| Formula | Functional | Remark | Segregation energy from the energetically most favorable site in bulk copper (negative if exothermic) [eV] |
|---|---|---|---|
| H diffusion along the Σ13 (320)[001] symmetric tilt grain boundary in fcc Cu | r2SCAN meta-GGA | this method missed its lab check | -0.26 |